Calculated properties

compound; symmetry; system; method; volume per atom [Å³ per atom]
CuPtB2; I-4m2; at 4.5 GPa; DFT-PBEsol; 12.2
tetragonal Ag2MgSe4Si; I-42m; -; hybrid DFT (HSE06); 25.4
MgCd4Hg3S8; P3m1; -; DFT (r2SCAN); 25.3
Au2N2C2SO; Pm; -; rVV10; 18.1
monoclinic Cu8NbTaTi2; C2/m; biaxially strained by +2% in the (010) plane; DFT (r2SCAN); 13.6
cubic AuNb6Ta; Pm-3; -; r2SCAN+SOC; 18.1
monoclinic Br5LiNa2Tl2; C2/m; -; DFT (r2SCAN); 29.9
tetragonal Cl4H2KRb; I422; -; PET-OMat-S+D3(BJ) (machine-learned potential); 24.8